Relaxed structures from a DFT study of the etch step CCl4(g) → CCl3 (near the surface, with no covalent bond to it) + Cl (on 1 Sn), where the CCl3 is held as a cation (CCl4 breaking its C-Cl bond) on bare rutile SnO2(110)

They can include metastable forms, forms that only their symmetry keeps from distorting, and reference structures, such as a clean host or a free molecule. Many lattices were held, and may come from another functional. Learned potentials proposed many of the starting structures, and made any amorphous part.

A slab (1 C, 4 Cl, 96 O and 48 Sn atoms), relaxed in r2SCAN+rVV10 with the first 72 atoms held:
149
Lattice="11.7086 0 0 4.0184 10.9974 0 0 0 30" pbc="T T F"
O 7.163 0.916 6
O 9.784 2.749 6
O 12.405 4.582 6
O 3.318 6.415 6
O 5.939 8.248 6
O 8.56 10.081 6
Sn 5.852 0 7.164
Sn 8.473 1.833 7.164
Sn 11.095 3.666 7.164
Sn 13.716 5.498 7.164
Sn 4.628 7.331 7.164
Sn 7.25 9.164 7.164
O 9.682 0.104 7.285
O 4.644 1.728 7.286
O 12.303 1.937 7.285
O 7.265 3.561 7.286
O 3.216 3.77 7.285
O 9.886 5.394 7.286
O 5.837 5.603 7.285
O 12.507 7.226 7.286
O 8.458 7.436 7.285
O 3.42 9.059 7.286
O 11.079 9.269 7.285
O 6.041 10.892 7.286
Sn 11.706 0 7.57
Sn 2.619 1.833 7.57
Sn 5.24 3.666 7.57
Sn 7.861 5.498 7.57
Sn 10.482 7.331 7.57
Sn 13.104 9.164 7.57
O 7.163 0.916 8.616
O 9.784 2.749 8.616
O 12.405 4.582 8.616
O 3.318 6.415 8.616
O 5.939 8.248 8.616
O 8.56 10.08 8.616
O 11.706 0 9.556
O 2.619 1.833 9.556
O 5.24 3.666 9.556
O 7.861 5.499 9.556
O 10.482 7.332 9.556
O 13.103 9.165 9.556
Sn 7.163 0.916 10.634
Sn 9.784 2.749 10.634
Sn 12.405 4.582 10.634
Sn 3.317 6.415 10.634
Sn 5.939 8.248 10.634
Sn 8.56 10.081 10.634
O 9.226 0.756 10.745
O 5.099 1.077 10.744
O 11.847 2.589 10.745
O 7.72 2.91 10.744
O 2.76 4.421 10.745
O 10.341 4.743 10.744
O 5.381 6.254 10.745
O 12.962 6.576 10.744
O 8.002 8.087 10.745
O 3.875 8.409 10.744
O 10.623 9.92 10.745
O 6.496 10.242 10.744
Sn 1.308 0.916 10.898
Sn 3.929 2.749 10.898
Sn 6.551 4.582 10.898
Sn 9.172 6.415 10.898
Sn 11.793 8.248 10.898
Sn 14.414 10.081 10.898
O 11.706 0 12.166
O 2.619 1.833 12.166
O 5.24 3.666 12.166
O 7.861 5.498 12.166
O 10.482 7.331 12.166
O 13.104 9.164 12.166
O 7.166 0.933 12.726
O 9.778 2.758 12.735
O 12.388 4.585 12.726
O 3.313 6.424 12.72
O 5.933 8.257 12.723
O 8.554 10.089 12.72
Sn 5.851 0.008 13.983
Sn 8.476 1.844 14.021
Sn 11.083 3.668 14.021
Sn 13.709 5.502 13.983
Sn 4.623 7.338 13.993
Sn 7.245 9.172 13.992
O 9.64 0.164 14.144
O 12.263 1.998 14.144
O 3.173 3.831 14.131
O 5.792 5.666 14.134
O 8.415 7.5 14.134
O 11.037 9.331 14.131
O 4.679 1.678 14.159
O 7.298 3.514 14.168
O 9.919 5.347 14.169
O 12.543 7.177 14.159
O 3.454 9.009 14.157
O 6.078 10.843 14.157
Sn 11.701 0.009 14.255
Sn 2.614 1.842 14.256
Sn 5.233 3.674 14.255
Sn 7.854 5.509 14.256
Sn 10.477 7.342 14.255
Sn 13.098 9.172 14.256
O 7.16 0.899 15.336
O 12.424 4.58 15.336
O 3.32 6.41 15.338
O 5.94 8.248 15.341
O 8.565 10.078 15.338
O 9.79 2.741 15.382
O 11.698 0.015 16.276
O 2.609 1.856 16.284
O 5.204 3.702 16.279
O 7.826 5.552 16.28
O 10.462 7.381 16.279
O 13.087 9.184 16.284
Sn 7.157 0.92 17.321
Sn 12.407 4.592 17.32
Sn 3.319 6.42 17.324
Sn 5.929 8.265 17.327
Sn 8.559 10.083 17.324
Sn 9.768 2.776 17.406
O 7.72 2.865 17.511
O 10.387 4.73 17.508
O 9.174 0.822 17.64
O 5.128 1.029 17.605
O 11.807 2.663 17.636
O 2.719 4.488 17.645
O 13.001 6.534 17.604
O 3.902 8.362 17.598
O 10.578 9.983 17.645
O 6.534 10.202 17.601
Sn 1.304 0.933 17.722
Sn 3.926 2.757 17.741
Sn 6.542 4.587 17.719
O 5.344 6.326 17.657
Sn 9.173 6.427 17.718
O 7.951 8.149 17.657
Sn 11.79 8.256 17.742
Sn 14.404 10.093 17.722
O 2.614 1.837 18.916
O 5.25 3.663 18.91
O 7.914 5.426 18.894
O 10.485 7.323 18.91
O 13.106 9.173 18.916
O 4.037 10.971 18.889
Cl 9.386 3.337 20.184
Cl 11.96 2.239 21.034
Cl 9.586 0.561 21.076
C 10.236 2.165 21.33
Cl 9.857 2.743 22.951

A slab (1 C, 4 Cl, 96 O and 48 Sn atoms), relaxed in r2SCAN+rVV10 with the first 72 atoms held:
149
Lattice="11.7086 0 0 4.0184 10.9974 0 0 0 30" pbc="T T F"
O 7.163 0.916 6
O 9.784 2.749 6
O 12.405 4.582 6
O 3.318 6.415 6
O 5.939 8.248 6
O 8.56 10.081 6
Sn 5.852 0 7.164
Sn 8.473 1.833 7.164
Sn 11.095 3.666 7.164
Sn 13.716 5.498 7.164
Sn 4.628 7.331 7.164
Sn 7.25 9.164 7.164
O 9.682 0.104 7.285
O 4.644 1.728 7.286
O 12.303 1.937 7.285
O 7.265 3.561 7.286
O 3.216 3.77 7.285
O 9.886 5.394 7.286
O 5.837 5.603 7.285
O 12.507 7.226 7.286
O 8.458 7.436 7.285
O 3.42 9.059 7.286
O 11.079 9.269 7.285
O 6.041 10.892 7.286
Sn 11.706 0 7.57
Sn 2.619 1.833 7.57
Sn 5.24 3.666 7.57
Sn 7.861 5.498 7.57
Sn 10.482 7.331 7.57
Sn 13.104 9.164 7.57
O 7.163 0.916 8.616
O 9.784 2.749 8.616
O 12.405 4.582 8.616
O 3.318 6.415 8.616
O 5.939 8.248 8.616
O 8.56 10.08 8.616
O 11.706 0 9.556
O 2.619 1.833 9.556
O 5.24 3.666 9.556
O 7.861 5.499 9.556
O 10.482 7.332 9.556
O 13.103 9.165 9.556
Sn 7.163 0.916 10.634
Sn 9.784 2.749 10.634
Sn 12.405 4.582 10.634
Sn 3.317 6.415 10.634
Sn 5.939 8.248 10.634
Sn 8.56 10.081 10.634
O 9.226 0.756 10.745
O 5.099 1.077 10.744
O 11.847 2.589 10.745
O 7.72 2.91 10.744
O 2.76 4.421 10.745
O 10.341 4.743 10.744
O 5.381 6.254 10.745
O 12.962 6.576 10.744
O 8.002 8.087 10.745
O 3.875 8.409 10.744
O 10.623 9.92 10.745
O 6.496 10.242 10.744
Sn 1.308 0.916 10.898
Sn 3.929 2.749 10.898
Sn 6.551 4.582 10.898
Sn 9.172 6.415 10.898
Sn 11.793 8.248 10.898
Sn 14.414 10.081 10.898
O 11.706 0 12.166
O 2.619 1.833 12.166
O 5.24 3.666 12.166
O 7.861 5.498 12.166
O 10.482 7.331 12.166
O 13.104 9.164 12.166
O 7.185 0.933 12.729
O 12.382 4.566 12.729
O 3.315 6.417 12.717
O 5.935 8.253 12.722
O 8.558 10.084 12.717
O 9.786 2.746 12.752
Sn 5.859 0.006 13.97
Sn 13.707 5.494 13.97
Sn 4.625 7.331 13.989
Sn 7.251 9.167 13.989
O 4.682 1.674 14.143
Sn 8.488 1.846 14.058
Sn 11.076 3.656 14.057
O 3.176 3.826 14.139
O 5.793 5.662 14.14
O 12.544 7.172 14.142
O 8.418 7.498 14.14
O 3.455 9 14.146
O 11.04 9.326 14.139
O 6.084 10.839 14.148
Sn 11.706 -0.001 14.241
O 9.644 0.152 14.167
Sn 2.623 1.837 14.248
O 12.271 1.989 14.169
O 7.298 3.512 14.167
O 9.92 5.345 14.167
Sn 5.238 3.668 14.259
Sn 7.859 5.502 14.261
Sn 10.481 7.335 14.259
Sn 13.099 9.162 14.251
O 7.137 0.9 15.33
O 12.43 4.599 15.329
O 3.313 6.411 15.332
O 5.938 8.248 15.336
O 8.565 10.083 15.332
O 9.785 2.747 15.435
O 2.655 1.823 16.281
O 5.204 3.687 16.286
O 7.827 5.546 16.282
O 10.475 7.374 16.287
O 13.102 9.128 16.282
O 4.04 10.959 16.257
Sn 7.151 0.921 17.311
Sn 12.404 4.596 17.309
Sn 3.321 6.412 17.316
Sn 5.941 8.244 17.318
Sn 8.562 10.075 17.315
O 9.161 0.768 17.524
O 11.86 2.654 17.525
O 7.705 2.85 17.517
Sn 9.781 2.753 17.526
O 10.402 4.735 17.512
O 5.12 1.016 17.638
O 2.718 4.478 17.639
O 5.339 6.312 17.642
O 13.012 6.533 17.637
O 7.962 8.146 17.642
O 3.913 8.358 17.623
O 10.584 9.979 17.64
O 6.532 10.189 17.62
Sn 1.309 0.929 17.655
Sn 3.926 2.752 17.745
Sn 6.55 4.572 17.728
Sn 9.181 6.411 17.726
Sn 14.398 10.083 17.669
Sn 11.793 8.253 17.75
O 11.705 0.007 18.849
O 2.595 1.811 18.924
O 5.229 3.671 18.924
O 7.867 5.49 18.901
O 10.48 7.34 18.923
O 13.128 9.179 18.928
Cl 9.767 2.783 19.961
Cl 0.992 1.28 21.176
Cl 14.375 10.633 21.312
C 11.202 0.969 21.775
Cl 10.586 1.944 22.987

A slab (1 C, 4 Cl, 96 O and 48 Sn atoms), relaxed in r2SCAN+rVV10 with the first 72 atoms held:
149
Lattice="11.7086 0 0 4.0184 10.9974 0 0 0 30" pbc="T T F"
O 7.163 0.916 6
O 9.784 2.749 6
O 12.405 4.582 6
O 3.318 6.415 6
O 5.939 8.248 6
O 8.56 10.081 6
Sn 5.852 0 7.164
Sn 8.473 1.833 7.164
Sn 11.095 3.666 7.164
Sn 13.716 5.498 7.164
Sn 4.628 7.331 7.164
Sn 7.25 9.164 7.164
O 9.682 0.104 7.285
O 4.644 1.728 7.286
O 12.303 1.937 7.285
O 7.265 3.561 7.286
O 3.216 3.77 7.285
O 9.886 5.394 7.286
O 5.837 5.603 7.285
O 12.507 7.226 7.286
O 8.458 7.436 7.285
O 3.42 9.059 7.286
O 11.079 9.269 7.285
O 6.041 10.892 7.286
Sn 11.706 0 7.57
Sn 2.619 1.833 7.57
Sn 5.24 3.666 7.57
Sn 7.861 5.498 7.57
Sn 10.482 7.331 7.57
Sn 13.104 9.164 7.57
O 7.163 0.916 8.616
O 9.784 2.749 8.616
O 12.405 4.582 8.616
O 3.318 6.415 8.616
O 5.939 8.248 8.616
O 8.56 10.08 8.616
O 11.706 0 9.556
O 2.619 1.833 9.556
O 5.24 3.666 9.556
O 7.861 5.499 9.556
O 10.482 7.332 9.556
O 13.103 9.165 9.556
Sn 7.163 0.916 10.634
Sn 9.784 2.749 10.634
Sn 12.405 4.582 10.634
Sn 3.317 6.415 10.634
Sn 5.939 8.248 10.634
Sn 8.56 10.081 10.634
O 9.226 0.756 10.745
O 5.099 1.077 10.744
O 11.847 2.589 10.745
O 7.72 2.91 10.744
O 2.76 4.421 10.745
O 10.341 4.743 10.744
O 5.381 6.254 10.745
O 12.962 6.576 10.744
O 8.002 8.087 10.745
O 3.875 8.409 10.744
O 10.623 9.92 10.745
O 6.496 10.242 10.744
Sn 1.308 0.916 10.898
Sn 3.929 2.749 10.898
Sn 6.551 4.582 10.898
Sn 9.172 6.415 10.898
Sn 11.793 8.248 10.898
Sn 14.414 10.081 10.898
O 11.706 0 12.166
O 2.619 1.833 12.166
O 5.24 3.666 12.166
O 7.861 5.498 12.166
O 10.482 7.331 12.166
O 13.104 9.164 12.166
O 7.17 0.925 12.724
O 9.786 2.753 12.734
O 12.394 4.577 12.727
O 3.315 6.417 12.721
O 5.937 8.25 12.722
O 8.558 10.083 12.72
Sn 5.854 0.004 13.983
Sn 8.48 1.839 14.013
Sn 11.088 3.663 14.025
Sn 13.711 5.497 13.985
Sn 4.626 7.332 13.992
Sn 7.248 9.166 13.992
O 4.682 1.674 14.148
O 3.177 3.827 14.143
O 5.794 5.661 14.141
O 12.545 7.173 14.149
O 8.418 7.496 14.145
O 3.458 9.003 14.148
O 11.039 9.327 14.143
O 9.643 0.159 14.15
O 12.265 1.992 14.155
O 7.302 3.509 14.156
O 9.922 5.342 14.161
O 6.081 10.838 14.15
Sn 11.705 0.001 14.256
Sn 2.618 1.836 14.255
Sn 5.239 3.668 14.256
Sn 7.859 5.502 14.256
Sn 10.482 7.335 14.255
Sn 13.103 9.166 14.256
O 7.157 0.911 15.334
O 12.42 4.588 15.34
O 3.317 6.413 15.339
O 5.939 8.246 15.338
O 8.562 10.082 15.336
O 9.782 2.742 15.379
O 2.627 1.837 16.28
O 5.231 3.679 16.281
O 7.838 5.524 16.279
O 10.478 7.356 16.28
O 13.104 9.164 16.28
O 4.022 10.987 16.279
Sn 7.161 0.918 17.317
Sn 12.407 4.591 17.329
Sn 3.317 6.418 17.327
Sn 5.938 8.249 17.324
Sn 8.559 10.085 17.323
Sn 9.787 2.755 17.401
O 10.382 4.712 17.532
O 9.177 0.8 17.604
O 5.138 1.025 17.61
O 11.83 2.652 17.575
O 7.742 2.853 17.598
O 2.722 4.48 17.635
O 5.342 6.313 17.633
O 13.001 6.528 17.625
O 7.962 8.147 17.626
O 3.913 8.357 17.621
O 10.582 9.98 17.625
O 6.533 10.188 17.612
Sn 1.31 0.92 17.717
Sn 3.936 2.754 17.728
Sn 6.552 4.584 17.737
Sn 9.171 6.421 17.714
Sn 11.795 8.259 17.729
Sn 14.413 10.086 17.736
O 11.706 0.018 18.903
O 2.649 1.797 18.903
O 5.24 3.668 18.912
O 7.882 5.488 18.903
O 10.471 7.353 18.904
O 13.106 9.165 18.912
Cl 9.649 2.643 20.207
Cl 10.936 5.236 20.625
Cl 12.524 2.843 20.735
C 10.986 3.561 21.136
Cl 10.584 3.378 22.831
